GaInSe₃ (space group P6₃/mmc) was studied in PBEsol, where its elastic constant C44 equals 26.08 GPa and its Poisson's ratio (Hill average) equals 0.377.
TaWGeSi3 (space group P4mm) was studied in PET-MAD-S 1.6 (machine-learned potential), where its elastic constant C44 equals 184.1 GPa, its Poisson's ratio (Hill average) equals 0.157, its longitudinal speed of sound in a polycrystal equals 6.150 km/s, its transverse speed of sound in a polycrystal equals 3.923 km/s and its elastic Debye temperature equals 529.7 K.